Computed values

SnGe2Si3N8 in Imm2, neutral N vacancy (next to 2 Ge and 2 Si), 28-atom cell, from the pure elements by N12 (remark: doubtful: it includes the strain energy of another functional's geometry) -> formation enthalpy 3.65 eV
Al8NP7 in P-4m2, neutral O interstitial, 64-atom cell, from the pure elements by r2SCAN+D4 (remark: doubtful: it includes the strain energy of another functional's geometry) -> formation enthalpy -2.32 eV
monoclinic Ni3GeSi2 in P2_1/m, #11, neutral Ge-on-Ni antisite defect (next to 1 Ge, 4 Ni and 5 Si), 24-atom cell, chemical potentials of the pure elements by HSE06 hybrid DFT (remark: doubtful: it includes the strain energy of another functional's geometry) -> formation enthalpy 4.04 eV
monoclinic Sn3Ge4Si5 in Pm, #6, neutral Si vacancy defect (site 5 of 5), 24-atom cell, chemical potentials of the pure elements by WC (remark: doubtful: it includes the strain energy of another functional's geometry) -> formation enthalpy 1.36 eV
tetragonal InMn7N2 in P4/mmm, #123, neutral N vacancy defect, 40-atom cell, chemical potentials of the pure elements by MACE-MPA-0 (machine-learned potential) -> formation enthalpy 1.61 eV
Ta2Mo3S10, neutral Mo-on-Ta antisite (site 2 of 2) in a sheet, 30-atom cell, from the pure elements by r2SCAN meta-GGA -> formation enthalpy 0.67 eV
tetragonal InPd14Zr in P4/mmm, #123, neutral Pd vacancy defect (site 2 of 5), 32-atom cell, chemical potentials of the pure elements by TM (remark: doubtful: it includes the strain energy of another functional's geometry) -> formation enthalpy 1.61 eV
trigonal ordered GaSe0.375S0.625 in P3m1, #156, neutral Se-on-S antisite defect (site 3 of 5), 48-atom cell, chemical potentials of the pure elements by r2SCAN-L (remark: doubtful: it includes the strain energy of another functional's geometry) -> formation enthalpy 0.23 eV
tetragonal ZnPt9Sc2 in P4/mmm, #123, neutral interstitial H, 24-atom cell, chemical potentials of the pure elements by PET-OMat-S (machine-learned potential) -> formation enthalpy 0.39 eV
SrCaMo2O8 in I-4m2, neutral O vacancy (site 2 of 2), 36-atom cell, from the pure elements by HSE06 hybrid DFT -> formation enthalpy 4.79 eV
monoclinic SnGa2MgN4 in Pm, #6, neutral interstitial O, 32-atom cell, chemical potentials of the pure elements by r2SCAN meta-GGA -> formation enthalpy 0.55 eV
SrRh2O6 in P-31m, neutral Sr interstitial, 27-atom cell, from the pure elements by DFT (PBEsol) (remark: doubtful) -> formation enthalpy -3.86 eV
orthorhombic TiCs2Sb2 in Ibam, #72, neutral Cs vacancy defect, 30-atom cell, chemical potentials of the pure elements by DFT-LDA (remark: doubtful: it includes the strain energy of another functional's geometry) -> formation enthalpy 2.38 eV
triclinic Sn8Ge2S9Se in P1, #1, neutral S vacancy defect (site 9 of 9), 40-atom cell, chemical potentials of the pure elements by r2SCAN meta-GGA (remark: doubtful: it includes the strain energy of another functional's geometry) -> formation enthalpy 2.08 eV
tetragonal GaCo2Y2 in P4/mbm, #127, neutral Ga-on-Co antisite defect, 30-atom cell, chemical potentials of the pure elements by HSE06 hybrid DFT (remark: doubtful: it includes the strain energy of another functional's geometry) -> formation enthalpy -0.85 eV
orthorhombic Au3Ba2Si in Pmm2, #25, neutral Au vacancy defect (next to 2 Si), 24-atom cell, chemical potentials of the pure elements by DFT (PBEsol) -> formation enthalpy 1.61 eV
PtNiPb2O6 in R3, neutral Pt vacancy, 40-atom cell, from the pure elements by r2SCAN meta-GGA (remark: not the ground state) -> formation enthalpy 1.18 eV
orthorhombic Ir2RuWO8 in Cmm2, #35, neutral Ir vacancy defect (site 2 of 2), 24-atom cell, chemical potentials of the pure elements by DFT-LDA -> formation enthalpy 1.39 eV
rhombohedral Al7P6As in R3m, #160, neutral P vacancy defect (site 5 of 6), 56-atom cell, chemical potentials of the pure elements by AM05 (remark: doubtful: it includes the strain energy of another functional's geometry) -> formation enthalpy 3.95 eV
rhombohedral Ga6InP7 in R3, #146, neutral Ga vacancy defect (site 2 of 2), 28-atom cell, chemical potentials of the pure elements by DFT-LDA (remark: doubtful: it includes the strain energy of another functional's geometry) -> formation enthalpy 4.64 eV
FeIr2Rh in Pmm2, neutral Rh vacancy, 32-atom cell, from the pure elements by r2SCAN meta-GGA (remark: not the ground state; doubtful) -> formation enthalpy 2.09 eV
orthorhombic ordered CdS0.5Se0.5 in I2_12_12_1, #24, neutral S vacancy defect (site 1 of 2), 32-atom cell, chemical potentials of the pure elements by PET-MAD-S 1.6+D3(BJ) (machine-learned potential) -> formation enthalpy 3.15 eV
triclinic GaIn5As2Sb4 in P1, #1, neutral Sb vacancy defect (site 2 of 4), 36-atom cell, chemical potentials of the pure elements by r2SCAN meta-GGA (remark: doubtful) -> formation enthalpy 2.31 eV
cubic Al2CoRh in Fm-3m, #225, neutral Rh-on-Co antisite defect, 32-atom cell, chemical potentials of the pure elements by r2SCAN+rVV10 -> formation enthalpy -1.27 eV
orthorhombic ordered WS0.5Se1.5 in Imm2, #44, neutral Se vacancy defect (site 3 of 3), 24-atom cell, chemical potentials of the pure elements by rVV10 -> formation enthalpy 2.70 eV
trigonal PtTiHfS6 in P3m1, #156, neutral Hf-on-Pt antisite defect, 36-atom cell, chemical potentials of the pure elements by r2SCAN meta-GGA (remark: doubtful: it includes the strain energy of another functional's geometry) -> formation enthalpy -3.17 eV
tetragonal GaZn2V in P4/mmm, #123, neutral vanadium-on-Zn antisite defect, 32-atom cell, chemical potentials of the pure elements by DFT (PBEsol) -> formation enthalpy 0.54 eV
hexagonal MnBr2 (manganous bromide) in P6_3mc, #186, neutral Mn vacancy defect, supercell of 24 atoms, under bromine-rich conditions by r2SCAN+rVV10 -> formation enthalpy -0.44 eV
tetragonal Pd12Y3La in P4/mmm, #123, neutral interstitial Pd, 32-atom cell, chemical potentials of the pure elements by r2SCAN+SOC (remark: doubtful: it includes the strain energy of another functional's geometry) -> formation enthalpy 1.47 eV
Ta2PtSe6, neutral Ta vacancy defect in a sheet, 27-atom cell, chemical potentials of the pure elements by HSE06 hybrid DFT (remark: doubtful: it includes the strain energy of another functional's geometry) -> formation enthalpy 5.78 eV
tetragonal Cu8O7 in I-4m2, #119, neutral O vacancy defect (site 5 of 5), supercell of 30 atoms, under copper-rich conditions by r2SCAN meta-GGA -> formation enthalpy 0.49 eV
Pd5SnTe2, neutral Te-on-Pd antisite (12-fold site) in a sheet, 32-atom cell, from the pure elements by SOGGA (remark: doubtful: it includes the strain energy of another functional's geometry) -> formation enthalpy 2.63 eV